antipolar Pbca phase of HfO2, film constrained in plane to the (011) net of the polar phase, biaxially strained by +3%, in its own energetically favored orientation by PBEsol (remark: not checked against measurements) -> total energy difference with respect to the Pca2_1 ferroelectric film 4.0 meV per formula unit
α-quartz SiO2(0001) with 9.7 geminal silanols per nm², then modified (OH replaced by Cl: 0.7 per nm²), recoil ejection of Cl from the surface, 6.31 eV Cl recoil perpendicular to and away from the surface, outermost site, 1 Cl–Si surface bond, cell area 1.44 nm², 0 K, one run by r2SCAN molecular dynamics -> potential energy gain after 8.8 fs 0.87 eV, potential energy gain after 19.3 fs 2.22 eV, potential energy gain after 31.3 fs 3.35 eV, potential energy gain after 46.3 fs 4.16 eV, potential energy gain after 64.3 fs 4.72 eV, potential energy gain after 85.3 fs 5.10 eV
amorphous InGaZnO4, Ga atom (neighbours O at 1.82, 1.83, 1.87 and 1.89 Å; nearest metal Ga at 2.97 Å), defect-free, quenched sample 4 by HSE06 ΔSCF on r2SCAN geometries (remark: not checked against measurements; a learned potential made the glass) -> Ga 2p chemical shift in binding energy, referenced to the average of all Ga sites in the defect-free film -0.09 eV
reaction Ru(Me-amd)(CO)* → Ru(CO)* + Me-amd* on Ru(10-15), Me-amd: N,N'-dimethylacetamidinate by optB88-vdW//rev-vdW-DF2 (remark: the same calculation in rev-vdW-DF2 missed its lab check) -> activation barrier relative to the adsorbed reactant 0.57 eV
clean (-111)-oriented monoclinic ZrO2 surface, surface Zr atom (bonded to 6 O, and to Xe of the adsorbate; 1.2 Å below the adsorbate-free surface's top heavy atom) beside reacted XeF2 (split into Xe (on Zr) and 2 × F (on Zr)), adsorbed at an areal density of 0.75/nm² by HSE06 ΔSCF on r2SCAN+rVV10 geometries (remark: its lab check passed, but had no case like this; its calibration, in a metal, may not carry over; other products may be lower; less sure for a transition metal in a compound) -> binding energy E_b of the zirconium 3d5/2 level with respect to the vacuum level of the surface without adsorbates (calibrated to one measured line) 186.89 eV
a-In-Ga-O (cation ratio In:Ga = 1:1), Ga atom (bonded to 4 O; 3.46 Å from the defect) at an O vacancy (charge +2; the missing O was bonded to 2 In and 1 Ga; nearest metals In at 2.2 Å, In at 2.2 Å, Ga at 2.3 Å, Ga at 3.5 Å and Ga at 3.5 Å) by HSE06 on r2SCAN geometries (remark: such values missed their lab check; a learned potential made the glass) -> gallium-71 quadrupolar coupling C_Q 18.1 MHz
beta-Si3N4 (0001) with 6.0 OH and 6.0 NH groups per nm², reaction O-H* + HfI4 → O-HfI3* + HI, cell footprint 1.50 nm², gas pressure set to 10 Pa by transition-state theory on ωB97M-V//r2SCAN+rVV10 (remark: r2SCAN+rVV10 missed its lab check on sticking probabilities; a lower path may exist; includes a surface proton's move; the slab has a lower form) -> Arrhenius E_a of the reaction from the adsorbed state at 250 °C 1.72 eV, log10(k/s⁻¹) from the adsorbed state at 250 °C -3.2
β-Ga2O3 [C2/m], N_{i} defect, ground-state structure at each charge state q by DD-r2SCAN (remark: the supercell may bias an open shell's anisotropy; not checked against measurements) -> lowest principal value of the defect elastic dipole, q = +1, Fermi energy at the valence-band maximum (expansion positive) 9.1 eV, intermediate principal double-force moment of the defect (elastic dipole, positive = expansive), charge +1, Fermi level at the top of the valence band 11.1 eV, maximum eigenvalue of the elastic dipole tensor P_ij for q = +1 and E_F = E_VBM (positive = expansive) 22.8 eV
gas-phase ion-pair formation e⁻ + c-C4H2F6 → C4HF6⁺ (SMILES FC1(F)[CH]C(F)(F)C1(F)F) (rearranged) + H⁻ + e⁻, parent molecule: 1,1,2,2,3,3-hexafluorocyclobutane by ωB97M-V//ωB97X-D3(BJ) (remark: not checked against measurements) -> thermochemical threshold at 0 K 12.06 eV
W(110) (clean surface), reaction [C2H3O2]* + Mo(PhEt)2 → [C2H3O2]Mo(PhEt)* + PhEt (Mo(PhEt)2 = bis(ethylbenzene)molybdenum) at a full inhibitor layer of acetic acid (bound by AcOH → C2H3O2* + ½ H2; 7.4 per nm²), slab cell with a surface area of 1.48 nm² by optB88-vdW//r2SCAN+rVV10 (remark: not checked against measurements; from a constrained structure, not a true saddle) -> ΔE‡ relative to the separated reactants 1.11 eV, transition-state energy relative to the adsorbed state 2.04 eV
(2×1) phase of H-covered Si(001), reaction SiHSiH3(g) + H* → SiH2(SiH3)* (insertion in a surface bond) at a surface Ge atom next to Ge, lateral cell area of 2.36 nm² by RPBE//r2SCAN+rVV10 (remark: not checked against measurements; a structure isn't fully relaxed) -> reaction energy relative to the separated reactants -2.43 eV
O-deficient antipolar orthorhombic (Pbca) Hf0.5Zr0.5O2 with 1.56% of the O sites vacant, uncompensated, zero stress, one Hf16Zr16O63 special quasirandom structure (SQS) by r2SCAN+rVV10 -> average QTAIM atomic charge of Hf 2.73 e, average QTAIM atomic charge of Zr 2.61 e, average QTAIM atomic charge of O -1.36 e
Ti adatom on monolayer 1H-MoS2 (free-standing, one S vacancy in the upper face) under 6% biaxial tension, TS for passing through the sheet by r2SCAN+rVV10 -> z coordinate relative to the sheet's mid-plane 1.09 Å, Bader effective charge of Ti, positive for electron loss 1.40 e, Hirshfeld spin moment of Ti 0.37 Bohr magnetons, total magnetization 2 Bohr magnetons, distance of closest approach between Ti and S atoms 2.32 Å, distance of closest approach between Ti and Mo atoms 2.43 Å
NiSi [Pmmn], cell chosen so that a < b by PBEsol (remark: not checked against measurements) -> ρ₀λ product along a (constant mean free path approximation) 13.9 ×10⁻¹⁶ Ω m², ρλ along the b axis at constant λ 15.4 ×10⁻¹⁶ Ω m², (ρ₀λ)_c, constant mean free path 10.7 ×10⁻¹⁶ Ω m², (ρ₀λ)_avg, average over transport directions, constant mean free path 13.0 ×10⁻¹⁶ Ω m²
bare C54-TiSi2(001), Cl atom (in Cl4Ta; bonded to Ta, and to Ti of the surface; Cl-Ta 2.53 Å, Cl-surface Ti 2.90 Å) of reacted TaCl5 (split into Cl4Ta (on Si and Ti) and Cl (on Ti)), coverage 0.64 per nm² by r2SCAN on r2SCAN+rVV10 geometries (remark: the thin slab distorts; the surface is metastable, as it has a lower form; other products may be lower) -> ground-state q_Bader(Cl) -0.66 e, Bader charge on core-ionised Cl, counting the hole's positive charge -0.04 e, screening electrons gained by the adsorbate with the core hole (Bader count, which overstates charge transfer) 0.61
C2H2 adsorbed on Ir(111) already carrying 16.5 Si adatoms per square nanometre, lateral cell area: 1.03 nm² by rev-vdW-DF2 (remark: this method missed its lab check on clean surfaces; the surface itself rearranges; the layer has a lower arrangement that the search missed; the layer is metastable) -> surface binding energy of the adsorbate, E_b (negative if bound) -3.37 eV, E_ads − E_ads(clean surface), positive if weaker -0.31 eV
gaseous CH3NCH2, 10 Pa partial pressure, N2 buffer gas at 100 Pa by unimolecular rate theory on r2SCAN-D4//PBE0-D3(BJ) (remark: the same calculation in ωB97M-V missed its lab check on main-group rates; faster routes may be missing) -> decadic logarithm of the maximum total rate coefficient for single-step unimolecular decomposition in s⁻¹ at 100 °C -21.6, decadic logarithm of the maximum total rate coefficient for single-step unimolecular decomposition in s⁻¹ at 200 °C -13.9, decadic logarithm of the maximum total rate coefficient for single-step unimolecular decomposition in s⁻¹ at 300 °C -8.9, decadic logarithm of the maximum total rate coefficient for single-step unimolecular decomposition in s⁻¹ at 400 °C -5.5, temperature for an upper-limit total one-step unimolecular decomposition rate of 0.01 s⁻¹ 555 °C
Ru(acac)2(CO)2 adsorbed on Al-terminated RuAl(100) precovered with 1.9 acac per nm², 1.61 nm² cell, acac: acetylacetonate by RPBE//rev-vdW-DF2 (remark: the same calculation in rev-vdW-DF2 missed its lab check on clean surfaces) -> surface binding energy of the adsorbate, E_b (negative if bound) 0.30 eV, E_ads − E_ads(clean surface), positive if weaker 1.84 eV
Cl-terminated Si(100)-(2×1) (one Cl per dimer atom), etch step (*Si)2SiCl2 + H2O(g) → (*Si)SiCl2(OH) + *SiH (H2O breaking the Si-Si back bond; once the site has reacted with 1 Cl2), 1.18 nm² slab model by transition-state theory on rev-vdW-DF2//r2SCAN+rVV10 (remark: r2SCAN+rVV10 missed its lab check on barriers; includes the strain of a crowded layer) -> log10(r/s⁻¹) for barrier crossing per vacant site from the gas at 1 Torr and 25 °C -1.1, log10(r/s⁻¹) for barrier crossing per vacant site from the gas at 1 Torr and 250 °C -0.1, log10(r/s⁻¹) for barrier crossing per vacant site from the gas at 1 Torr and 600 °C 0.5, log10(k/s⁻¹) for barrier crossing from the adsorbed state at 25 °C 4.6
elementary step SiH* + * → H* + Si* on Mo(110) with 14.3 Si/nm² pre-adsorbed, lateral cell area: 1.12 nm² by RPBE//rev-vdW-DF2 (remark: not checked against measurements; the surface itself rearranges; the layer rearranges into a higher form than its reference, and a lower one may exist) -> ΔE_rxn (species adsorbed separately) -0.27 eV
Cu [Fm-3m], La on Cu's site at the coherent twin boundary on (111) by r2SCAN (remark: this method missed its lab check) -> Δγ per 1% of sites (dilute random solution estimate) -2.8 mJ/m²
wurtzite AlN [P63mc], O on N's site next to interstitial H, charge 0, atom: Al with 1 H at 1.69 Å, 3 N at 1.89 to 1.94 Å and 1 O at 2.02 Å, 1.7 Å from the defect by r2SCAN -> Al Bader charge q (ground state) 2.42 e, Bader charge difference Δq of Al (defective minus pristine crystal) 0.02 e
P21/c monoclinic phase of ZrO2 with Sb dopants at 6.25% of cation sites and charge-neutralizing O vacancies at 1.56% of sites, zero stress, one Zr30Sb2O63 special quasirandom structure (SQS) by PBEsol (remark: not checked against measurements) -> energy relative to the polar orthorhombic Pca2_1 phase -37.8 meV per formula unit
the fcc Rh(111) / 4 atomic planes of rock-salt TiN(001) / fcc Rh(111) junction, listed from the bottom up, matched at 16:11:16 surface cells, strained by up to 1.6%, each crystal's close-packed rows turned from the last one's by 4° then 4°, the two leads twinned by RPBE (remark: the same calculation in r2SCAN missed its lab check; an idealized interface) -> adhesion energy between the TiN and the upper Rh 1.40 J m-2
gaseous La(OMe), name: methoxolanthanum by r2SCAN-D4//ωB97X-D3(BJ) -> relative electronic energy of the triplet (singlet = 0) 0.08 eV
elementary step Ti(HF)(NH)F* → Ti(NH)F* + HF* on TiN(100) with mixed N/Ti termination by rev-vdW-DF2 (remark: freeing the products takes more than this barrier; a reactant or product has no intact minimum) -> stretched Ti-F bond length in the TS geometry (bond breaking) 3.12 Å, magnitude of the imaginary frequency at the transition state in the rigid-slab approximation 63 cm-1, Q_ads^TS (Bader, net) -0.40 e, change in forward activation energy on including zero-point energy -0.01 eV
CH3CH2CH2CH3(ads) → CH3CH2CH2CH2(ads) + H(ads) on the Pt(111) surface by harmonic transition-state theory on r2SCAN+rVV10//rev-vdW-DF2 (remark: the same calculation in rev-vdW-DF2 missed its lab check on barriers) -> log10(k_f/s⁻¹) at 200 °C 7.0, log10(k_f/s⁻¹) at 300 °C 7.9, log10(k_f/s⁻¹) at 400 °C 8.5, base-10 logarithm of the per-site reverse rate constant in s⁻¹ at 300 °C and unit coverages 5.5, log10 of the reactive sticking coefficient at 300 °C -1.5
free-standing (010) slab of monoclinic (P21/c) Hf0.5Zr0.5O2 with 6 cation layers, 2 additional O incorporated as peroxide at each surface, cell area 27 Å², Hf and Zr on alternating atomic planes by r2SCAN+rVV10 (remark: not checked against measurements) -> effective coordination number (ECoN) of cation layer 1, counted from the surface (average of the two surfaces) 7.95, effective coordination number (ECoN) of cation layer 2, counted from the surface (average of the two surfaces) 6.8, effective coordination number (ECoN) of cation layer 3, counted from the surface (average of the two surfaces) 6.7
Al(dmap)(CH3) adsorbed on Al-terminated θ-CuAl2(001) precovered with 10.9 O per nm², 1.83 nm² cell, dmap: 1-dimethylamino-2-propoxide by rev-vdW-DF2 (remark: the surface itself rearranges; the layer rearranges into a lower form than its reference) -> q_Bader(ads) 0.83 e, work-function difference between the surface with and without the adsorbate -1.07 eV, wavenumber of the stiffest harmonic adsorbate mode 3086 cm-1
ordered Ga0.125Al0.875N [Cm], Cr_{Ga} defect, ordered alloy, under the most favorable growth conditions for the defect, Δμ_Cr = -0.46 eV and Δμ_Ga = -0.01 eV relative to the elemental phases by r2SCAN with HSE06 band edges (remark: an unsure finite-size correction; not checked against measurements) -> E_form at the VBM (q = +3) -1.72 eV
amorphous Al2O3 surface bearing 7.2 OH groups per nm², reaction O-H* + AlMe2(OiPr) → O-AlMe(OiPr)* + CH4 (AlMe2(OiPr) = isopropoxodimethylaluminium), cell footprint 1.11 nm², gas pressure set to 10 Pa by transition-state theory on rev-vdW-DF2//r2SCAN+rVV10 (remark: this method missed its lab check on sticking probabilities; includes a surface proton's move; one patch of a glass that a learned potential made; the slab has a lower form; with estimated vibrations) -> log10 of net reaction events per site per second at 150 °C, disregarding competing reactions 4.3, log10 of net reaction events per site per second at 250 °C, disregarding competing reactions 4.3, log10 of net reaction events per site per second at 350 °C, disregarding competing reactions 4.3, log10 of net reaction events per site per second at 450 °C, disregarding competing reactions 4.3
clean tungsten (110) versus OH-terminated amorphous SiO2 (4.1 OH/nm²), initial uptake of (cyclopentadienyl)tris(dimethylamido)hafnium after the inhibitor 1-hexyne (100 Pa; a full layer wherever it stays), partial pressure of the precursor: 10 Pa by transition-state theory on optB88-vdW//r2SCAN+rVV10 (no better than guessing on published processes) (remark: r2SCAN+rVV10 missed its lab check on sticking probabilities; first steps on ideal surfaces, not a film's selectivity; one patch of a glass that a learned potential made; the slab has a lower form; this approach missed its lab check on selectivity; uptake on W(110) is rough) -> log10 of the ratio of the uptake rate on W(110) to that on SiO2 at 150 °C -65.3, log10 of the ratio of the uptake rate on W(110) to that on SiO2 at 250 °C -54.9, log10 of the ratio of the uptake rate on W(110) to that on SiO2 at 350 °C -47.8